Calculated properties

SrSnN2 [R-3m] / r2SCAN+rVV10 / density: 6.80 g cm⁻³ / E<sub>compound</sub> − E<sub>competing</sub> phases: 55 meV atom⁻¹ / cohesive energy per atom: 4.26 eV atom⁻¹
orthorhombic Li<sub>4</sub>SrN<sub>2</sub> [Pmmm] / DFT (r2SCAN) / density: 2.45 g cm⁻³ / E<sub>compound</sub> − E<sub>competing</sub> phases: 10 meV atom⁻¹ / cohesive energy per atom: 3.05 eV atom⁻¹
ZrSb2 [P4/nmm], no spin / DFT (r2SCAN) / density: 7.53 g cm⁻³ / cohesive energy per atom: 4.16 eV atom⁻¹ / density of states at the Fermi energy: 0.39 per eV per atom
perovskite strontium hafnium sulfide [Pnma] / DFT (r2SCAN) / density: 5.28 g cm⁻³ / E<sub>compound</sub> − E<sub>competing</sub> phases: -21 meV atom⁻¹ / cohesive energy per atom: 5.50 eV atom⁻¹
monoclinic Rb<sub>2</sub>Hg<sub>3</sub>Sn<sub>2</sub>F<sub>12</sub> [C2/m] / r2SCAN+rVV10 / density: 6.38 g cm⁻³ / cohesive energy per atom: 3.59 eV atom⁻¹
tetragonal Na<sub>2</sub>LiAlF<sub>6</sub> [I4<sub>1</sub>/acd] / r2SCAN+rVV10 / density: 2.81 g cm⁻³ / E<sub>compound</sub> − E<sub>competing</sub> phases: 33 meV atom⁻¹ / cohesive energy per atom: 4.73 eV atom⁻¹
orthorhombic SrNiIn<sub>4</sub> [Cmcm] / r2SCAN+rVV10 / density: 7.27 g cm⁻³ / E<sub>compound</sub> − E<sub>competing</sub> phases: 11 meV atom⁻¹ / cohesive energy per atom: 3.31 eV atom⁻¹ / density of states at the Fermi energy: 0.36 per eV per atom
Li2V8Au3H7 [I4mm] / DFT (r2SCAN) / density: 8.62 g cm⁻³ / E<sub>compound</sub> − E<sub>competing</sub> phases: 87 meV atom⁻¹ / cohesive energy per atom: 3.58 eV atom⁻¹ / density of states at the Fermi energy: 0.43 per eV per atom
orthorhombic Sc<sub>2</sub>TiPt<sub>3</sub> [Immm] / DFT (PBEsol) / density: 11.63 g cm⁻³ / density of states at the Fermi energy: 0.49 per eV per atom
rhombohedral ordered Na<sub>0.5</sub>Li<sub>0.5</sub>MgCl<sub>3</sub> [R3] / DFT (r2SCAN) / density: 2.29 g cm⁻³ / E<sub>compound</sub> − E<sub>competing</sub> phases: 32 meV atom⁻¹ / cohesive energy per atom: 3.49 eV atom⁻¹
Sc3Be8P8 [C2/m] / DFT (r2SCAN) / density: 2.69 g cm⁻³ / E<sub>compound</sub> − E<sub>competing</sub> phases: 7 meV atom⁻¹ / cohesive energy per atom: 4.43 eV atom⁻¹ / density of states at the Fermi energy: 0.24 per eV per atom
CaAs [P-62m] / DFT (PBEsol) / density: 3.74 g cm⁻³ / density of states at the Fermi energy: 0.09 per eV per atom
Na2BaP2 [I4/mmm] / r2SCAN+rVV10 / density: 3.34 g cm⁻³ / cohesive energy per atom: 3.10 eV atom⁻¹
monoclinic KBi(CO<sub>3</sub>)<sub>2</sub> [C2/c] / DFT (r2SCAN) / density: 4.31 g cm⁻³ / E<sub>compound</sub> − E<sub>competing</sub> phases: -26 meV atom⁻¹ / cohesive energy per atom: 5.14 eV atom⁻¹
hexagonal YZnGa [P-6m2] / DFT (LDA) / density: 6.63 g cm⁻³ / density of states at the Fermi energy: 0.14 per eV per atom
tetragonal Pt<sub>6</sub>ZnGa<sub>8</sub>Ge<sub>3</sub> [P-4m2] / DFT (r2SCAN) / density: 10.58 g cm⁻³ / E<sub>compound</sub> − E<sub>competing</sub> phases: 10 meV atom⁻¹ / cohesive energy per atom: 4.42 eV atom⁻¹ / density of states at the Fermi energy: 0.40 per eV per atom